{"compound": "non-crystalline InGaZnO4 carrying 6.9 OH per nm² of surface", "system": "Si atom (bonded to H and 3 N, and to O of the surface) of intact adsorbed SiH(NMe2)3, coverage 0.86 per nm²", "method": "PBEsol ΔSCF on r2SCAN+rVV10 geometries", "remark": "its lab check passed, but had no case like this; one small patch, and a learned potential made the glass; the surface is metastable, as it has a lower form; at best metastable, as a reacted form is lower", "binding energy Eb of the silicon 2p3/2 level with respect to the vacuum level of the surface without adsorbates (calibrated to one measured line) [eV]": 105.88}
{"compound": "Al(CH3)F2(ads) on RuAl(100) with Al termination", "method": "rev-vdW-DF2", "closest Al(ads)–Ru(surf) contact [Å]": 2.59, "minimum Al(ads)-Al(surf) bond distance [Å]": 2.70, "closest F(ads)–Al(surf) contact [Å]": 1.88, "length of the Al–C bond in the adsorbed state [Å]": 1.96, "length of the C–H bond in the adsorbed state [Å]": 1.10, "length of the Al–F bond in the adsorbed state [Å]": 1.84}